Calculated properties

With HSE06 hybrid DFT, we obtain for a substitutional As impurity at the O site in baddeleyite (ZrO2) (O site with 3 Zr ligands, mean bond length 2.09 Å, net spin moment 0 μB when the charge is +5 and 1 μB when it is +4, metastable geometry at charge +4) (remark: it has rearranged away from the named sites; one charge is never the lowest (negative U); from an extrapolated curve; such barriers missed their lab check, and real ones can be far lower) a classical electron-capture energy barrier from the crossing of the configuration-coordinate curves, initial charge +5 of 0.67 eV. With r²SCAN+rVV10, we obtain for a bilayer of GaSe-type GaInSe2 (Se-Ga-In-Se from the bottom) on SnSe2 in AbC AccA stacking (anion positions in capital letters, lowest plane first, strained to remove the lattice mismatch) (remark: not checked against measurements) an E_VBM − E_vac (top-side vacuum, k at 0.25 of Γ→K) of -6.238 eV, a contribution of layer 1 from the bottom to the valence band maximum of 15 %, a contribution of layer 2 from the bottom to the valence band maximum of 85 %, a vacuum-aligned CBM at M (top-side vacuum reference) of -5.477 eV, a contribution of layer 1 from the bottom to the conduction band minimum of 96 % and a contribution of layer 2 from the bottom to the conduction band minimum of 4 %. Calculations on an Au substitutional in Ge (minimum-energy configuration at every charge state) with HSE06 hybrid DFT (remark: the spin is unsure) yield an ε(0/-1) − E_VBM at ΔV/V = -1.5% (hydrostatic) of 0.245 eV, an ε(0/-1) − E_VBM at ΔV/V = +1.5% (hydrostatic) of 0.257 eV, a defect level E(0/-1) − E_v in the most stable orientation, uniaxially stressed along [110] to -1% strain of 0.132 eV and a defect level E(0/-1) − E_v in the most stable orientation, uniaxially stressed along [110] to +1% strain of 0.147 eV. With RPBE ΔSCF on r²SCAN+rVV10 geometries, we obtain for a Ga atom (bonded to 3 Cl, and to Rh of the surface) of intact adsorbed GaCl3 on bare Rh(111) (coverage 1.01 per nm²) (remark: its lab check passed, but had no case like this; its calibration, in a metal, may not carry over; at best metastable, as a reacted form is lower) a Ga 2p3/2 core-level binding energy (CLBE, Fermi-level reference, aligned to one measured peak) of 1116.70 eV. Calculations on an O vacancy with added 2 F (charge 0; at the interface; nearest its centre are F at 1.0 Å, F at 1.6 Å and Si at 1.8 Å) in a stack of bilayer model 2 of a-SiO2 on top of a-InGaZnO4 with PBEsol on HSE06 geometries (remark: atoms' shifts narrowly missed their lab check; one small model of the interface) yield an initial-state O 1s BE with the defect minus that without it, for one atom 3.1 Å from the defect center of 0.06 eV, an initial-state Zn 2p BE with the defect minus that without it, for one atom 3.1 Å from the defect center of 0.04 eV, a mean initial-state O 1s core-electron binding energy shift (ΔCEBE) induced by the defect on 2 atoms lying 3.2 Å from its centre of -0.06 eV, a mean initial-state O 1s core-electron binding energy shift (ΔCEBE) induced by the defect on 2 atoms lying 3.4 Å from its centre of -0.06 eV, an initial-state O 1s BE with the defect minus that without it, for one atom 3.9 Å from the defect center of 0.10 eV and an initial-state Si 2p BE with the defect minus that without it, for one atom 3.9 Å from the defect center of -0.03 eV. Calculations on a substitutional Au impurity at the Al site in yttrium aluminum garnet (Y3Al5O12) (at the 24d position, 4 × O at ⟨d⟩ = 1.77 Å) with r²SCAN with HSE06 band edges (remark: such peaks were too low in GaN) yield an emission peak energy for radiative electron capture in charge state 0 of 1.61 eV. Calculations on interstitial H (charge 0; as H on metal; nearest metals Zn at 1.7 Å, Zn at 1.7 Å, Ga at 2.8 Å, In at 3.1 Å and In at 3.2 Å) in amorphous InGaZnO4 quenched at 3 K/ps with HSE06 hybrid DFT (remark: not checked against measurements; a learned potential made the glass; the structure isn't a minimum in HSE06) yield an energy of this form relative to the mean of the charge states either side, positive when it is never stable, counting only the hydride at -1 of 2.10 eV. With rev-vdW-DF2, we obtain for the SiH3-elimination step cyclo[C(CH2CH3)(SiH3)CHCHCHCH]* → (EtCp)* + SiH3* on a Ni/Si-terminated NiSi(010) slab (cell axes ordered b < a < c) (remark: not checked against measurements; a pose with a barely broken bond is lower) a reaction energy relative to isolated adsorbed species, without coadsorbate interactions of -0.20 eV. With r²SCAN ΔSCF on r²SCAN+rVV10 geometries, we obtain for a surface Zn atom (bonded to 3 O, and to O of the adsorbate; 1.2 Å below the adsorbate-free surface's top heavy atom) beside the adsorbed product of the step O-Sn(NMe2)3* + H2O → O-Sn(NMe2)2(OH)* + HNMe2 (earlier: Sn(NMe2)4 binds at O-H and loses NMe2 as HNMe2) on hydroxylated w-ZnO(0001) with a bridging OH coverage of 5.6 nm⁻² (surface coverage 0.92 nm⁻²) (remark: its lab check passed, but had no case like this; the slab has an unscreened polarization field; the slab's own field lowers the top's lines by roughly 0.2 eV against the substrate's; its calibration, in a metal, may not carry over; the product may have lower forms) a Zn 2p3/2 core-level binding energy (CLBE, from the surface's pre-adsorption vacuum level, aligned to one measured peak) of 1024.14 eV. With rev-vdW-DF2, we obtain for Ru(C6H6)(tmm) adsorbed on Ru(0001) precovered with 10.1 O per nm² (1.59 nm² cell, tmm: trimethylenemethane) (remark: this method missed its lab check on clean surfaces) an adsorption energy ΔE_ads (exothermic negative) of -1.06 eV and a change in adsorption energy relative to the clean surface (positive = weaker binding) of 0.68 eV. Calculations on an In atom (bonded to 5 O; 3.68 Å from the defect) at interstitial H (charge +1; as a hydroxyl; nearest metals In at 2.6 Å, Zn at 2.6 Å, In at 2.6 Å, In at 2.7 Å and In at 3.2 Å) in amorphous In-Zn-O with In:Zn = 1:1 with r2SCAN meta-GGA (remark: not checked against measurements; a learned potential made the glass; without the cell's charged background, about 0.2 eV higher per unit of positive charge; with the core hole its sign may differ) yield an initial-state contribution to the In 1s binding energy shift from the average over In atoms in the defect-free film of 0.17 eV and an initial-state ΔBE(In 1s) vs. the same atom without the defect of -0.18 eV. Calculations on a zero-bias junction of w-Al0.67Sc0.33N(0001) with Ti-terminated TiN(111) on both sides (8 cation planes thick, ordered alloy with zigzag chains of the rarer cation, rock-salt TiN strained to fit the film, abrupt single-domain model, with 1 N removed and 1 O added for each outermost cation at its top interface, polarized toward the top interface, at the interface that the polarization points toward) with r²SCAN+rVV10 (remark: not checked against measurements; the electrode is strained by up to 5.6%) yield a distance between the film's outermost cation plane and the first electrode plane of 2.45 angstrom, a rumpling of the electrode's first atomic plane of 0.13 angstrom, a Bader charge summed over the near half of the electrode, per interface area of 1.20 e/nm², a mean Bader charge on the outermost oxygen atoms of the film of -1.66 e and a height of the film's outermost O atom relative to its last cation plane of -0.83 angstrom.